Computed values

crystal  symmetry  system  method  remark  result
ordered Ge0.4Si0.6(001) surface  C2/m  H-passivated thin film, t = 16.0 Å  r2SCAN  -  E_vac − E_CBM 3.7 eV
MgMnRh4O8  F-43m  -  PBE  -  formation energy -1.1 eV/atom
GeSb2Se4  -  neutral selenium vacancy (site 4 of 4) in a sheet, 28-atom host supercell, chemical potentials taken from the elemental phases  PET-OMat-S (machine-learned potential)  doubtful: it includes the strain energy of another functional's geometry  formation energy E_f 1.3 eV
TaTiSi2(100) surface  Cmmm  7.1 Å thick  PW91  -  vacuum work function 4.1 eV